Computed values

a-InGaZnO$_{4}$ (low density, 4.75 g/cc), O atom (bonded to 2 In and 1 Zn; 3.89 Å from the defect) at interstitial H (charge +1; as a hydroxyl; nearest metals In at 2.5 Å, In at 2.6 Å, In at 2.7 Å, Zn at 2.9 Å and Ga at 3.2 Å) / LAK on r²SCAN geometries (remark: such values missed their lab check; a learned potential made the glass) / ¹⁷O C_Q: 4.23 MHz